[CCSD(T)//ωB97X-D3(BJ)] gas-phase dissociative ionization e⁻ + Hnacnac → CH3NHCCHC(CH3)NCH3⁺ + CH3 + 2 e⁻, parent molecule: N,N'-dimethyl-2,4-pentanediimine (enamine): thermodynamic threshold energy at 0 K = 10.10 eV
[CCSD(T)//ωB97X-D3(BJ)] gas-phase dissociative electron attachment e⁻ + BMe2(StBu) → BMe2 + StBu⁻ (remark: not checked against measurements): thermodynamic threshold energy at 0 K = 2.46 eV
[ωB97M-V//ωB97X-D3(BJ)] gas-phase dissociative electron attachment e⁻ + Ni(vtms)(CO)3 → Ni(vtms)(CO)2⁻ + CO, vtms: vinyltrimethylsilane (remark: not checked against measurements; the double hybrid and the other functionals disagree): thermodynamic threshold energy at 0 K = 0.18 eV
[ωB97M-V//ωB97X-D3(BJ)] the gas-phase dissociative ionization e⁻ + InH(NMe2)2 → InH(NMe2) + NMe2⁺ (rearranged) + 2 e⁻ (remark: not checked against measurements): thermodynamic threshold energy at 0 K = 8.26 eV
[ωB97M-V//ωB97X-D3(BJ)] gas-phase dissociative electron attachment e⁻ + CrCp(CO)2(NO) → CrCp(CO)2 + NO⁻ (remark: not checked against measurements; the double hybrid and the other functionals disagree): thermodynamic threshold energy at 0 K = 2.00 eV
[CCSD(T)//ωB97X-D3(BJ)] gas-phase ion-pair formation e⁻ + MoCpCl2 → MoCl2⁻ + Cp⁺ + e⁻ (remark: not checked against measurements): thermodynamic threshold energy at 0 K = 9.90 eV
[PBE0-D3(BJ)//ωB97X-D3(BJ)] gas-phase dissociative ionization e⁻ + SnMe3(NMe2) → SnMe3 + NMe2⁺ (rearranged) + 2 e⁻ (remark: not checked against measurements): thermodynamic threshold energy at 0 K = 8.45 eV
[B2GP-PLYP-D3(BJ)//ωB97X-D3(BJ)] EI channel yielding rearranged [N(Si(CH3)3)2]⁺ and neutral BCl2 from gas-phase BCl2(N(Si(CH3)3)2), with 2 electrons outgoing, hmds: bis(trimethylsilyl)amido (remark: not checked against measurements): thermodynamic threshold energy at 0 K = 11.19 eV
[B2GP-PLYP-D3(BJ)//ωB97X-D3(BJ)] gas-phase dissociative ionization e⁻ + Se(OH)(OtBu) → Se(OtBu) + OH⁺ + 2 e⁻ (remark: not checked against measurements): thermodynamic threshold energy at 0 K = 15.72 eV
[B2GP-PLYP-D3(BJ)//ωB97X-D3(BJ)] gas-phase dissociative electron attachment e⁻ + Ti(SiH3)(NMe2)3 → Ti(SiH3)(NMe2)2⁻ + NMe2 (remark: not checked against measurements): thermodynamic threshold energy at 0 K = 3.21 eV
[B2GP-PLYP-D3(BJ)//ωB97X-D3(BJ)] gas-phase dissociative ionization e⁻ + MgCp(iPr) → Mg(iPr)⁺ + Cp + 2 e⁻ (remark: not checked against measurements): thermodynamic threshold energy at 0 K = 9.83 eV
[CCSD(T)//ωB97X-D3(BJ)] electron-induced cleavage of a free ZrCl4(C2H4) molecule into neutral ZrCl4, the C2H4⁺ fragment ion and 2 outgoing electrons (remark: not checked against measurements): thermodynamic threshold energy at 0 K = 10.66 eV
[ωB97M-V//ωB97X-D3(BJ)] the gas-phase ion-pair formation e⁻ + HfI(NMe2) → HfI⁻ + NMe2⁺ (rearranged) + e⁻ (remark: not checked against measurements): thermodynamic threshold energy at 0 K = 9.06 eV
[B2GP-PLYP-D3(BJ)//ωB97X-D3(BJ)] gas-phase ion-pair formation e⁻ + TeCl(OSiMe3) → TeCl⁻ + OSiMe3⁺ (rearranged) + e⁻ (remark: not checked against measurements): thermodynamic threshold energy at 0 K = 6.56 eV
[r2SCAN-D4//ωB97X-D3(BJ)] gas-phase ion-pair formation e⁻ + LaH(tBu)2 → LaH(tBu)⁺ (rearranged) + tBu⁻ + e⁻ (remark: not checked against measurements): thermodynamic threshold energy at 0 K = 7.26 eV
[r2SCAN-D4//ωB97X-D3(BJ)] gas-phase dissociative electron attachment e⁻ + AlCl2(hmds) → AlCl(hmds)⁻ + Cl, hmds: bis(trimethylsilyl)amido (remark: not checked against measurements): thermodynamic threshold energy at 0 K = 3.40 eV
[PBE0-D3(BJ)//ωB97X-D3(BJ)] the gas-phase ion-pair formation e⁻ + Sn(dmae)2 → Sn(dmae)⁺ + dmae⁻ + e⁻, dmae: 2-dimethylaminoethoxo (remark: not checked against measurements): thermodynamic threshold energy at 0 K = 7.61 eV
[B2GP-PLYP-D3(BJ)//ωB97X-D3(BJ)] the gas-phase dissociative ionization e⁻ + SbMe2(NiPr2) → SbMe(NiPr2) + CH3⁺ + 2 e⁻ (remark: not checked against measurements): thermodynamic threshold energy at 0 K = 12.17 eV
[B2GP-PLYP-D3(BJ)//ωB97X-D3(BJ)] gas-phase dissociative electron attachment e⁻ + ZrPh(OMe)3 → Zr(OMe)3⁻ + Ph (remark: not checked against measurements): thermodynamic threshold energy at 0 K = 3.33 eV
[PBE0-D3(BJ)//ωB97X-D3(BJ)] Cl⁻ formation by electron-impact ion-pair dissociation of NbCl5(THF) vapour, with NbCl4(THF)⁺ as the counter-ion, thf: tetrahydrofuran (remark: not checked against measurements): thermodynamic threshold energy at 0 K = 6.44 eV
[CCSD(T)//ωB97X-D3(BJ)] MoCl4⁻ + OH channel of dissociative attachment to MoCl4(OH) in the gas phase (remark: not checked against measurements; a large triples correction): thermodynamic threshold energy at 0 K = -0.26 eV
[ωB97M-V//ωB97X-D3(BJ)] gas-phase dissociative electron attachment e⁻ + Mn(EtCp)(OH) → Mn(OH) + EtCp⁻ (remark: not checked against measurements): thermodynamic threshold energy at 0 K = 1.61 eV
[r2SCAN-D4//ωB97X-D3(BJ)] gas-phase dissociative electron attachment e⁻ + AlMe2(iPr-amd) → AlMe2⁻ + iPr-amd, iPr-amd: N,N'-diisopropylacetamidinato (remark: not checked against measurements): thermodynamic threshold energy at 0 K = 4.27 eV
[r2SCAN-D4//ωB97X-D3(BJ)] gas-phase dissociative ionization e⁻ + Zr(NMe2)3(O2CH) → Zr(NMe2)2(O2CH)⁺ + NMe2 + 2 e⁻ (remark: not checked against measurements): thermodynamic threshold energy at 0 K = 8.75 eV